Relaxed structures from a DFT study of Ir(C2H4)2Cp adsorbed on Ir(111) precovered with 5.6 NH per nm²

They can include metastable forms and reference structures, such as a clean host or a free molecule. Learned potentials proposed many of the starting structures, and made any amorphous part.

A slab (C9H22Ir151N9), relaxed in rev-vdW-DF2 with the first 100 atoms held:
191
Lattice="13.643 0 0 -6.8215 11.8152 0 0 0 32.5" pbc="T T F"
Ir 1.364 0.788 6
Ir 4.093 0.788 6
Ir 6.821 0.788 6
Ir 9.55 0.788 6
Ir 12.279 0.788 6
Ir 0 3.151 6
Ir 2.729 3.151 6
Ir 5.457 3.151 6
Ir 8.186 3.151 6
Ir 10.914 3.151 6
Ir -1.364 5.514 6
Ir 1.364 5.514 6
Ir 4.093 5.514 6
Ir 6.822 5.514 6
Ir 9.55 5.514 6
Ir -2.729 7.877 6
Ir 0 7.877 6
Ir 2.729 7.877 6
Ir 5.457 7.877 6
Ir 8.186 7.877 6
Ir -4.093 10.24 6
Ir -1.364 10.24 6
Ir 1.364 10.24 6
Ir 4.093 10.24 6
Ir 6.822 10.24 6
Ir 0 0 8.228
Ir 2.729 0 8.228
Ir 5.457 0 8.228
Ir 8.186 0 8.228
Ir 10.914 0 8.228
Ir -1.364 2.363 8.228
Ir 1.364 2.363 8.228
Ir 4.093 2.363 8.228
Ir 6.822 2.363 8.228
Ir 9.55 2.363 8.228
Ir -2.729 4.726 8.228
Ir 0 4.726 8.228
Ir 2.729 4.726 8.228
Ir 5.457 4.726 8.228
Ir 8.186 4.726 8.228
Ir -4.093 7.089 8.228
Ir -1.364 7.089 8.228
Ir 1.364 7.089 8.228
Ir 4.093 7.089 8.228
Ir 6.821 7.089 8.228
Ir -5.457 9.452 8.228
Ir -2.729 9.452 8.228
Ir 0 9.452 8.228
Ir 2.729 9.452 8.228
Ir 5.457 9.452 8.228
Ir 0 1.575 10.456
Ir 2.729 1.575 10.456
Ir 5.457 1.575 10.456
Ir 8.186 1.575 10.456
Ir 10.914 1.575 10.456
Ir -1.364 3.938 10.456
Ir 1.364 3.938 10.456
Ir 4.093 3.938 10.456
Ir 6.822 3.938 10.456
Ir 9.55 3.938 10.456
Ir -2.729 6.301 10.456
Ir 0 6.301 10.456
Ir 2.729 6.301 10.456
Ir 5.457 6.301 10.456
Ir 8.186 6.301 10.456
Ir -4.093 8.665 10.456
Ir -1.364 8.665 10.456
Ir 1.364 8.665 10.456
Ir 4.093 8.665 10.456
Ir 6.821 8.665 10.456
Ir -5.457 11.027 10.456
Ir -2.729 11.027 10.456
Ir 0 11.027 10.456
Ir 2.729 11.027 10.456
Ir 5.457 11.027 10.456
Ir 1.364 0.788 12.684
Ir 4.093 0.788 12.684
Ir 6.821 0.788 12.684
Ir 9.55 0.788 12.684
Ir 12.279 0.788 12.684
Ir 0 3.151 12.684
Ir 2.729 3.151 12.684
Ir 5.457 3.151 12.684
Ir 8.186 3.151 12.684
Ir 10.914 3.151 12.684
Ir -1.364 5.514 12.684
Ir 1.364 5.514 12.684
Ir 4.093 5.514 12.684
Ir 6.822 5.514 12.684
Ir 9.55 5.514 12.684
Ir -2.729 7.877 12.684
Ir 0 7.877 12.684
Ir 2.729 7.877 12.684
Ir 5.457 7.877 12.684
Ir 8.186 7.877 12.684
Ir -4.093 10.24 12.684
Ir -1.364 10.24 12.684
Ir 1.364 10.24 12.684
Ir 4.093 10.24 12.684
Ir 6.822 10.24 12.684
Ir -0.001 0.004 14.888
Ir 5.466 0.004 14.915
Ir -1.364 2.368 14.894
Ir 1.363 2.373 14.899
Ir 4.091 2.361 14.898
Ir 6.818 2.358 14.888
Ir 9.544 2.367 14.893
Ir -0.005 4.724 14.885
Ir 2.735 4.725 14.905
Ir 5.468 4.729 14.917
Ir 8.174 4.731 14.918
Ir 10.908 4.723 14.907
Ir -4.089 7.086 14.908
Ir -1.354 7.092 14.918
Ir 1.354 7.093 14.913
Ir 4.085 7.083 14.91
Ir 6.82 7.082 14.888
Ir -2.733 9.446 14.91
Ir -0.002 9.448 14.889
Ir 5.47 9.447 14.903
Ir 2.73 9.45 14.906
Ir 8.179 9.451 14.904
Ir -4.088 11.813 14.908
Ir 1.355 11.814 14.921
Ir 4.086 11.812 14.904
Ir 2.698 1.589 17.12
Ir 5.418 1.579 17.15
Ir 10.973 1.565 17.062
Ir 4.103 3.943 17.111
Ir 9.529 3.954 17.114
Ir -2.711 6.311 17.112
Ir 2.705 6.314 17.103
Ir -4.118 8.689 17.105
Ir 4.105 8.679 17.118
Ir -5.454 11.049 17.143
Ir -2.719 11.04 17.117
Ir 5.418 11.048 17.079
Ir 2.761 11.075 17.129
Ir -0.035 1.639 17.172
Ir 8.218 1.581 17.159
Ir -1.403 3.881 17.166
Ir 1.393 3.94 17.152
Ir 5.419 6.306 17.151
Ir 8.225 6.304 17.159
Ir -1.4 8.67 17.154
Ir 1.404 8.671 17.154
Ir 6.819 4.04 17.309
Ir -0.001 6.393 17.3
Ir 6.824 8.758 17.296
Ir 0.001 11.132 17.296
N 1.337 0.815 18.388
N 5.378 3.137 18.438
N 8.258 3.135 18.438
N -1.44 5.466 18.418
N 1.435 5.497 18.436
N 5.382 7.869 18.435
N 8.261 7.867 18.438
N -1.434 10.233 18.44
N 1.453 10.246 18.416
H 1.385 0.832 19.429
H -1.476 5.462 19.441
H 1.488 10.242 19.44
H 5.321 3.129 19.461
H 8.301 3.135 19.461
H 1.475 5.494 19.46
H 5.354 7.869 19.459
H 8.289 7.876 19.463
H -1.459 10.229 19.464
H -4.387 10.16 19.991
H 3.759 1.223 20.214
H 6.633 10.695 20.162
H 0.677 2.829 20.419
H 2.848 2.763 20.579
H -0.692 1.73 20.911
C -4.937 10.336 20.917
C 3.18 1.788 20.954
C 7.318 10.63 21.007
C 0.283 2.15 21.182
Ir 1.628 0.627 21.833
C -4.391 10.395 22.245
C 3.43 1.618 22.357
C 6.996 10.858 22.395
H -3.351 10.213 22.508
C 0.625 2.337 22.563
H 4.2 0.912 22.68
H 1.289 3.164 22.833
H 6.005 11.078 22.786
H 3.306 2.464 23.037
C -5.455 10.671 23.173
H -0.106 2.098 23.342
H -5.374 10.713 24.255

A slab (H9Ir150N9), relaxed in rev-vdW-DF2 with the first 100 atoms held:
168
Lattice="13.643 0 0 -6.8215 11.8152 0 0 0 32.5" pbc="T T F"
Ir 1.364 0.788 6
Ir 4.093 0.788 6
Ir 6.821 0.788 6
Ir 9.55 0.788 6
Ir 12.279 0.788 6
Ir 0 3.151 6
Ir 2.729 3.151 6
Ir 5.457 3.151 6
Ir 8.186 3.151 6
Ir 10.914 3.151 6
Ir -1.364 5.514 6
Ir 1.364 5.514 6
Ir 4.093 5.514 6
Ir 6.822 5.514 6
Ir 9.55 5.514 6
Ir -2.729 7.877 6
Ir 0 7.877 6
Ir 2.729 7.877 6
Ir 5.457 7.877 6
Ir 8.186 7.877 6
Ir -4.093 10.24 6
Ir -1.364 10.24 6
Ir 1.364 10.24 6
Ir 4.093 10.24 6
Ir 6.822 10.24 6
Ir 0 0 8.228
Ir 2.729 0 8.228
Ir 5.457 0 8.228
Ir 8.186 0 8.228
Ir 10.914 0 8.228
Ir -1.364 2.363 8.228
Ir 1.364 2.363 8.228
Ir 4.093 2.363 8.228
Ir 6.822 2.363 8.228
Ir 9.55 2.363 8.228
Ir -2.729 4.726 8.228
Ir 0 4.726 8.228
Ir 2.729 4.726 8.228
Ir 5.457 4.726 8.228
Ir 8.186 4.726 8.228
Ir -4.093 7.089 8.228
Ir -1.364 7.089 8.228
Ir 1.364 7.089 8.228
Ir 4.093 7.089 8.228
Ir 6.821 7.089 8.228
Ir -5.457 9.452 8.228
Ir -2.729 9.452 8.228
Ir 0 9.452 8.228
Ir 2.729 9.452 8.228
Ir 5.457 9.452 8.228
Ir 0 1.575 10.456
Ir 2.729 1.575 10.456
Ir 5.457 1.575 10.456
Ir 8.186 1.575 10.456
Ir 10.914 1.575 10.456
Ir -1.364 3.938 10.456
Ir 1.364 3.938 10.456
Ir 4.093 3.938 10.456
Ir 6.822 3.938 10.456
Ir 9.55 3.938 10.456
Ir -2.729 6.301 10.456
Ir 0 6.301 10.456
Ir 2.729 6.301 10.456
Ir 5.457 6.301 10.456
Ir 8.186 6.301 10.456
Ir -4.093 8.665 10.456
Ir -1.364 8.665 10.456
Ir 1.364 8.665 10.456
Ir 4.093 8.665 10.456
Ir 6.821 8.665 10.456
Ir -5.457 11.027 10.456
Ir -2.729 11.027 10.456
Ir 0 11.027 10.456
Ir 2.729 11.027 10.456
Ir 5.457 11.027 10.456
Ir 1.364 0.788 12.684
Ir 4.093 0.788 12.684
Ir 6.821 0.788 12.684
Ir 9.55 0.788 12.684
Ir 12.279 0.788 12.684
Ir 0 3.151 12.684
Ir 2.729 3.151 12.684
Ir 5.457 3.151 12.684
Ir 8.186 3.151 12.684
Ir 10.914 3.151 12.684
Ir -1.364 5.514 12.684
Ir 1.364 5.514 12.684
Ir 4.093 5.514 12.684
Ir 6.822 5.514 12.684
Ir 9.55 5.514 12.684
Ir -2.729 7.877 12.684
Ir 0 7.877 12.684
Ir 2.729 7.877 12.684
Ir 5.457 7.877 12.684
Ir 8.186 7.877 12.684
Ir -4.093 10.24 12.684
Ir -1.364 10.24 12.684
Ir 1.364 10.24 12.684
Ir 4.093 10.24 12.684
Ir 6.822 10.24 12.684
Ir 0 0.004 14.89
Ir 5.465 0.004 14.915
Ir 8.177 -0.001 14.92
Ir -1.362 2.368 14.897
Ir 1.363 2.371 14.901
Ir 4.087 2.358 14.905
Ir 6.818 2.358 14.888
Ir 9.544 2.367 14.891
Ir -0.004 4.724 14.885
Ir 2.735 4.724 14.905
Ir 5.468 4.729 14.917
Ir 8.175 4.731 14.917
Ir 10.909 4.722 14.906
Ir -4.089 7.088 14.908
Ir -1.354 7.091 14.916
Ir 1.354 7.093 14.912
Ir 4.085 7.082 14.908
Ir 6.82 7.083 14.888
Ir -2.733 9.447 14.908
Ir -0.001 9.448 14.888
Ir 5.47 9.447 14.902
Ir 2.73 9.451 14.905
Ir 8.179 9.453 14.907
Ir -4.09 11.813 14.91
Ir 4.086 11.812 14.904
Ir 2.698 1.589 17.129
Ir 5.421 1.579 17.15
Ir 10.972 1.565 17.061
Ir 1.393 3.94 17.15
Ir 4.104 3.945 17.111
Ir 9.53 3.954 17.113
Ir -2.711 6.312 17.109
Ir 2.706 6.315 17.102
Ir -4.116 8.689 17.104
Ir 4.105 8.679 17.115
Ir -5.455 11.047 17.148
Ir -2.718 11.04 17.114
Ir 5.418 11.047 17.076
Ir 2.761 11.074 17.127
Ir -0.034 1.639 17.173
Ir 8.219 1.581 17.158
Ir -1.403 3.882 17.166
Ir 5.419 6.306 17.151
Ir 8.226 6.304 17.158
Ir -1.399 8.67 17.152
Ir 1.404 8.672 17.154
Ir 6.821 4.04 17.305
Ir -0.001 6.394 17.298
Ir 6.823 8.758 17.297
Ir 0.002 11.131 17.296
N 1.333 0.81 18.409
N 5.381 3.138 18.435
N 8.259 3.135 18.436
N -1.44 5.469 18.416
N 1.435 5.497 18.433
N 5.381 7.87 18.433
N 8.264 7.868 18.436
N -1.435 10.232 18.436
N 1.454 10.246 18.416
H 1.344 0.816 19.431
H -1.479 5.47 19.439
H 1.491 10.242 19.439
H 5.339 3.137 19.458
H 8.303 3.135 19.459
H 1.476 5.491 19.456
H 5.346 7.875 19.456
H 8.302 7.877 19.459
H -1.475 10.229 19.459
